Calculated properties

| Crystal | Space group | Case | Functional | Remark | Result |
|---|---|---|---|---|---|
| S adatom on free-standing monolayer GeS (puckered) | - | - | HSE | a charge is only barely stable; such values missed their lab check | charge-state transition level (+1/0) referenced to the VBM 0.07 eV; donor ionization energy (+1/0) 2.38 eV; charge-state transition energy E(+1/0) on the absolute vacuum scale -5.52 eV |
| the gas-phase dissociation CF2 → CF + F | - | - | r²SCAN-D4//ωB97X-D3(BJ) | not checked against measurements | ΔE_diss(0 K) 5.28 eV |
| gas-phase dissociative ionization e⁻ + Sb(iPr)Cl2 → SbCl2⁺ + iPr + 2 e⁻ | - | - | B2GP-PLYP-D3(BJ)//ωB97X-D3(BJ) | not checked against measurements | thermodynamic threshold (T = 0 K) 10.56 eV |
| dehydrated a-SiO₂ (strained, exposed Si sites, 1.4 free OH nm⁻²) | - | C atom (in C8H11O2Si; bonded to H and 2 C; one of 5 alike) of reacted SiPh(OMe)3 (split into C8H11O2Si (on O) and CH3O (on Si)), adsorbed at an areal density of 0.69/nm² | HSE06 ΔSCF on r²SCAN+rVV10 geometries | not checked against measurements; one small patch, and a learned potential made the glass; the surface is metastable, as it has a lower form; other products may be lower | core-level C 1s binding-energy shift (relative to C bonded to H and 2 C in gaseous SiPh(OMe)3, 1.39 and 1.39 Å from its heavy neighbours) -0.60 eV |
| 4H-SiC | P63mc | interstitial H next to interstitial H, 4H polytype, charge -1, spin 1/2, about C1 symmetry, nucleus: Si with 4 C at 1.88 to 1.89 Å, 3.95 Å from the atom with the most spin | HSE | this charge is never the stable one; the isotropic part lacks core polarization | Si-29 contact hyperfine constant -26.8 MHz; axial component b of the ²⁹Si hyperfine tensor (A∥ = a + 2b) -3.53 MHz |
| amorphous TiO₂ with 4.1 OH/nm² | - | reaction O-[C3H9Si]* + Ti(NMe2)4 → O-Ti(NMe2)3* + [C3H9Si]NMe2 (Ti(NMe2)4 = tetrakis(dimethylamido)titanium) at a full inhibitor layer of (dimethylamino)trimethylsilane (bound by SiMe3(NMe2) + H* → SiC3H9* + C2H7N; 3.4 per nm²), 1.46 nm² of surface per supercell | rev-vdW-DF2//r²SCAN+rVV10 | not checked against measurements; one patch of a glass that a learned potential made; the separated products may be too high | energy of the separated products relative to the separated reactants -0.33 eV |
| amorphous Al2O3 with 7.2 OH per nm² | - | surface Al atom (bonded to 5 O, and to Cl of the adsorbate; 1.9 Å below the adsorbate-free surface's top heavy atom) beside intact adsorbed InCl3, coverage 0.90 per nm² | PBEsol ΔSCF on r²SCAN+rVV10 geometries | its lab check passed, but had no case like this; one small patch, and a learned potential made the glass; the surface is metastable, as it has a lower form; a bond of the surface opens | Al 2p3/2 chemical shift referenced to the substrate's own Al 2p3/2 line 0.59 eV |
| ZrO2 | Pca21 | Pt on Zr's site, with the pure elements as reservoirs | HSE | a hybrid suits this metal reservoir poorly; not checked against measurements | defect formation energy E^f for a mid-gap Fermi level 10.39 eV; energetically most favorable charge state, Fermi level halfway between VBM and CBM 0.00 e; defect formation energy at the valence band maximum (q = +2) 8.94 eV; defect formation energy at the valence band maximum (q = +1) 9.28 eV; defect formation energy at the valence band maximum (q = 0) 10.39 eV; defect formation energy at the valence band maximum (q = -2) 16.22 eV |
| Sb/Cu(111) (single adatom) | - | - | transition-state theory on r²SCAN+rVV10 | this method missed its lab check on barriers; only a scale, as the barrier is under 3 kT | adatom hop rate per path along the easy diffusion direction at 25 °C 3.9e+11 s⁻¹; adatom hop rate per path along the easy diffusion direction at 100 °C 5.2e+11 s⁻¹; adatom hop rate per path along the easy diffusion direction at 250 °C 7.1e+11 s⁻¹; adatom hop rate per path along the easy diffusion direction at 400 °C 8.4e+11 s⁻¹ |
| Si2N2O | Cmc21 | vacancy of O, net spin 0 μB at charge 0 and 1 μB at charge -1 | DD-r²SCAN | such barriers missed their lab check, and real ones can be far lower | activation barrier for capture of an electron at charge 0, Marcus model 0.02 eV |
| amorphous In-Ga-O with In:Ga = 3:1 | - | O atom (bonded to 1 In and 2 Ga; 2.77 Å from the defect) at interstitial H (charge -1; as a hydroxyl; nearest metals In at 2.6 Å, Ga at 2.8 Å, Ga at 2.8 Å, In at 2.9 Å and Ga at 3.0 Å) | r²SCAN | not checked against measurements; a learned potential made the glass; it may ionize in a larger cell; metals trap two of the electrons, and in HSE06 such forms are almost never as stable as charge +1; without the cell's charged background, about 0.2 eV higher per unit of positive charge; with the core hole its sign may differ | initial-state contribution to the O 1s binding energy shift from the average over O atoms in the defect-free film 0.40 eV; initial-state O 1s core-level binding energy shift relative to the same atom in the defect-free structure 0.05 eV |
| Si-site S at the (131) twin boundary in the C54 phase of TiSi₂ | - | substituting on the most open Si site, one solute atom per 0.73 nm², with a the shortest axis and c the longest | r²SCAN | not checked against measurements | impurity segregation energy with respect to a substitutional lattice site in bulk TiSi₂ (negative if bound) 0.22 eV |
| wurtzite AlN carrying Zn on the cation sublattice at 8.33% site occupancy and O on the anion sublattice at 8.33% site occupancy | - | no applied stress, one SQS realization with cell contents Al₄₄Zn₄N₄₄O₄, uniformly poled (one domain) | LDA | the same calculation in r2SCAN+rVV10 missed its lab check | piezoelectric coefficient d33 5.9 pm/V; piezoelectric coefficient d31 -2.5 pm/V; piezoelectric coefficient d15 -3.4 pm/V; effective piezoelectric coefficient d33,f of a clamped film along c 4.39 pm/V |
| gaseous (CH2SiH3)2⁺ | - | doublet, cation of: 1,4-disilabutane | ωB97X-D3(BJ) | - | Si-H bond distance 1.474 Å; C-Si bond distance 2.029 Å; C-H bond distance 1.101 Å; distance between the C atoms 1.454 Å |
| wurtzite beryllium monoxide | #186 | oxygen vacancy defect next to the hydrogen interstitial, charge -1, atom: Be with 1 H at 1.36 Å and 3 O at 1.70 to 1.81 Å, 1.4 Å from the defect | HSE06 ΔSCF on r²SCAN geometries | such values missed their lab check, which had only other elements | EB(Be 1s) − EB(Be 1s, perfect crystal) -1.30 eV |
| Al(CH₃)₂BrCl on the mixed aluminum/scandium-terminated Al₃Sc (111) surface | - | - | rev-vdW-DF2 | - | q_ads (Bader) -0.79 e; ΔΦ upon adsorption (1 adsorbate per 1.16 nm²) 0.08 eV; ω_max of the adsorbate (harmonic) 3014 cm-1 |